First-principles data

## Rb5HfS4 (space group Pmmn, #59)
r²SCAN+rVV10 results
E_f: -1.4 eV per atom